YPS₄ (yttrium thiophosphate) (space group No. 2) by r²SCAN+rVV10 → mass fraction released as S in the first step 32.3 %
potassium copper sulfide (KCu₂S₃) (space group No. 63) by r²SCAN+rVV10 → mass fraction released as S in the first step 12.2 %
Zn3Al2S6 (space group R3) by r2SCAN meta-GGA → mass fraction released as S in the first step 14.5 %
silver zinc aluminum sulfide (AgZn₂AlS₄) (space group No. 121) by r2SCAN meta-GGA → mass fraction released as S in the first step 4.1 %
AgMg2AlS4 (space group I-42m) by r2SCAN meta-GGA → mass fraction released as S in the first step 5.1 %
BaPdS2 (space group Cmcm) by r2SCAN meta-GGA → mass fraction released as S in the first step 5.9 %